DFT results

BaCaTi2O6 [Amm2] (biaxially strained by +2% in the (001) plane) was studied in PET-OMAD-S (machine-learned potential), where its energy relative to the unstrained cell equals 9.805 meV/atom and its mean in-plane stress, positive in tension equals 6.289 GPa.
PbSe$_{5}$Sn$_{4}$ [I4/mmm] (under uniaxial strain of +1.2% in the [100] direction) was studied in PET-OMAD-S (machine-learned potential), where its energy relative to the unstrained cell equals 0.438 meV/atom and its uniaxial stress, positive in tension equals 0.427 GPa.
Within MACE-MPA-0 (machine-learned potential), MoO$_{6}$Re [P4/mmm] (under uniaxial strain of -2% in the [100] direction) is found to have an energy relative to the unstrained cell of 9.723 meV/atom and a uniaxial stress, positive in tension of -11.55 GPa.
Within PET-OMat-S (machine-learned potential), Co$_{2}$Ni$_{3}$Pd$_{2}$Pt [Pmm2] (+3% [001]/[100] shear strain) is found to have an energy relative to the unstrained cell of 3.849 meV/atom and a shear stress of 3.239 GPa.
Mg2ZnCl6 [C2/m] (+2% biaxial strain in the (100) plane) was studied in LDA, where its energy relative to the unstrained cell equals 2.791 meV/atom and its mean in-plane stress, positive in tension equals 1.039 GPa.
Within WC, AlInN$_{2}$ [P3m1] (under uniaxial strain of -4.5% in the [0001] direction) is found to have an energy relative to the unstrained cell of 22.53 meV/atom and a uniaxial stress, positive in tension of -11.66 GPa.
Within PBE+D3(BJ), zincblende beryllium selenide [F$\bar{4}$3m] (under uniaxial strain of -1.2% in the [111] direction) is found to have an energy relative to the unstrained cell of 1.288 meV/atom and a uniaxial stress, positive in tension of -2.014 GPa.
Within rev-vdW-DF2, tetradymite-type Sb$_{2}$SeTe$_{2}$ (under uniaxial strain of +0.75% in the [11$\bar{2}$0] direction) is found to have an energy relative to the unstrained cell of 0.302 meV/atom and a uniaxial stress, positive in tension of 0.420 GPa.